r2SCAN+rVV10, from the Fermi surface run on thorium palladium phosphide Th₂Pd₂P [I4/mmm] finished: average Drude plasma frequency = 3.46 eV